DFT results

Be<sub>2</sub>MgN<sub>2</sub> in P-3m1, No. 164 by PBEsol+D3 -> Voigt–Reuss–Hill shear modulus 190.9 GPa, Hill-averaged Young's modulus 435.2 GPa, second-order elastic constant C<sub>11</sub> 454.5 GPa, second-order elastic constant C<sub>12</sub> 65.55 GPa, second-order elastic constant C<sub>13</sub> 79.01 GPa